Computed values

Cu2CdO4 (I41/amd), (001) surface
functional: r2SCAN+U
remark: may be polar
surface energy per unit area: 1.0 J/m^2

Hg8In (I4/mmm), (332) surface
functional: r2SCAN+rVV10
electron work function: 4.3 eV